Computed values

Na2Li2OSe in R3m, #160, lattice fixed to that of Na2Li2OTe by HSE06@PBE → theoretical smallest direct gap 2.302 eV